DFT results

## Th2KTe3 (space group P-3m1)
r2SCAN results
net magnetic moment: 0.00 μB per atom